Task: estimate the result of a mean-field microkinetic model on r2SCAN+rVV10//rev-vdW-DF2 (worse than guessing on published processes) for thermal ALD of PtSi on Si-terminated PtSi(011) (axes b < a < c) from Pt(MeCp)(CH3)3, then SiH3CH3 (doses: 10 Pa for 2 s then 100 Pa for 10 s, with 5 s purges) (remark: this model missed its lab check; growth from the precursor alone may be false; the model has no sink for the precursor's carbon, so any that stays limits growth; saturation is unsure, as dense layers rebuild the surface; no growth of PtSi; that may be false, as this functional puts deposition too far uphill).
Answer: net Pt growth per cycle (200 °C) 0.00 atoms/nm² and net Si growth per cycle (200 °C) 0.00 atoms/nm²